DFT results

Task: estimate the r2SCAN+rVV10 result for a shorted capacitor of tetragonal (P4mm) BaTiO3 (001) between Pt(001) electrodes (17 cation planes thick, ending in BaO, at -3% biaxial strain, fcc Pt strained to fit the film, abrupt single-domain model, planes counted from the interface that the polarization points away from) (remark: not checked against measurements).
Answer: density of states at the Fermi level in cation plane 13 1.2e-06 per eV per cation, density of states at the Fermi level in cation plane 14 0.00030 per eV per cation, density of states at the Fermi level in cation plane 15 0.00012 per eV per cation, density of states at the Fermi level in cation plane 16 0.0057 per eV per cation and density of states at the Fermi level in cation plane 17 0.020 per eV per cation

Task: estimate the r2SCAN+rVV10 result for a shorted capacitor of tetragonal (P4mm) PbZr0.5Ti0.5O3 (001) between Pd(001) electrodes (17 cation planes thick, ending in PbO, ordered alloy, fcc Pd strained to fit the film, single domain, planes counted from the interface that the polarization points away from) (remark: not checked against measurements; an interface reacted).
Answer: density of states at the Fermi level in cation plane 13 0.00020 per eV per cation, density of states at the Fermi level in cation plane 14 0.00079 per eV per cation, density of states at the Fermi level in cation plane 15 0.0043 per eV per cation, density of states at the Fermi level in cation plane 16 0.016 per eV per cation and density of states at the Fermi level in cation plane 17 0.14 per eV per cation

Q: What does r2SCAN+rVV10 give for a P4mm PbTiO<sub>3</sub>(001) slab between two NbO<sub>2</sub>-terminated SrNbO<sub>3</sub>(001) electrodes held at the same potential (17 cation planes thick, ending in PbO, cubic perovskite SrNbO3 strained to fit the film, started as one domain, polarity named as it started, planes counted from the interface that the polarization points away from) (remark: not checked against measurements; the film split into two opposed domains, so its polarization and field are only means; the relaxation didn't fully converge)?
A: The density of states at the Fermi level in cation plane 13 is 0.016 per eV per cation, the density of states at the Fermi level in cation plane 14 is 0.85 per eV per cation, the density of states at the Fermi level in cation plane 15 is 0.0089 per eV per cation, the density of states at the Fermi level in cation plane 16 is 0.51 per eV per cation and the density of states at the Fermi level in cation plane 17 is 0.0069 per eV per cation.